Calculated properties

We ran HISS on In replacing Al (In_Al) (2-fold site) in FeAl5 (I4/mcm, no. 140) (1 in 40) and found that its density of states within about 0.4 eV of the Fermi level is 0.354 states/eV per atom. When Pt3O4 (Pm-3n, no. 223) is calculated with r²SCAN, the density of states within about 0.4 eV of the Fermi level is 0.619 states/eV per atom. We ran GGA-PBEsol on CrIr2Rh (P4/mmm, no. 123) and found that its density of states within about 0.4 eV of the Fermi level is 0.804 states/eV per atom, its spin polarisation near the Fermi level is 37.16 % and its largest spin moment on one atom is 1.599 μB. We ran HSE06 on a neutral Ta-site vacancy (V_Ta) (site 2 of 7) in ordered Ta0.8125Nb0.1875 (Amm2, no. 38) (32-atom cell) (remark: doubtful) and found that its density of states within about 0.4 eV of the Fermi level is 0.965 states/eV per atom. When neutral Ir on the In site (Ir_In) in Sr2Ir2InSi (P4mm, no. 99) (24-atom cell) is calculated with LDA (remark: doubtful: the average over energy may be far from the value at the Fermi level itself, and can even change the other way), the density of states within about 0.4 eV of the Fermi level is 0.445 states/eV per atom. We ran LDA on Ga replacing B (Ga_B) in V5BGe3 (P63/mcm, no. 193) (1 in 4) and found that its density of states within about 0.4 eV of the Fermi level is 0.781 states/eV per atom. When TiTa2VSi8 (C2) is calculated with MGGAC, the density of states within about 0.4 eV of the Fermi level is 0.410 states/eV per atom. When La2Pd6Zn (P-3m1) is calculated with HSE06, the density of states within about 0.4 eV of the Fermi level is 0.199 states/eV per atom. We ran r²SCAN on Dy2IrRu3Si4 (C222, no. 21) and found that its density of states within about 0.4 eV of the Fermi level is 0.738 states/eV per atom, its spin polarisation near the Fermi level is -44.14 % and its largest spin moment on one atom is 4.663 μB. We ran r²SCAN on neutral Ga on the Ru site (Ga_Ru) in TaMnRuGa (F-43m, no. 216) (32-atom cell) and found that its density of states within about 0.4 eV of the Fermi level is 0.521 states/eV per atom, its spin polarisation near the Fermi level is -72.28 %, its net spin moment of the cell is 6.989 μB and its largest spin moment on one atom is 2.618 μB. When Ca replacing Sb (Ca_Sb) in famatinite-type Cu3SbSe4 (1 in 4) is calculated with GGA-PBEsol, the density of states within about 0.4 eV of the Fermi level is 0.522 states/eV per atom. When In4Ga4N7As (Pm, no. 6) is calculated with WC+SOC, the density of states within about 0.4 eV of the Fermi level is 0.063 states/eV per atom. We ran rVV10 on Ru replacing Nb (Ru_Nb) (site 2 of 2) in NbSe2 (P63/mmc, no. 194) (1 in 16) and found that its density of states within about 0.4 eV of the Fermi level is 0.538 states/eV per atom. We ran GAM on Y4AuGaO (P21/m, no. 11) and found that its density of states within about 0.4 eV of the Fermi level is 0.530 states/eV per atom. We ran GGA-PBEsol on ScRuRh2B (P4/mmm, no. 123) and found that its density of states within about 0.4 eV of the Fermi level is 0.611 states/eV per atom. When Nb3V3IrAu (R3) is calculated with r2SCAN+SOC, the density of states within about 0.4 eV of the Fermi level is 1.000 states/eV per atom and the energy of mixing from V6IrAu and Nb6IrAu in the Pm-3 structure is 42.74 meV/atom.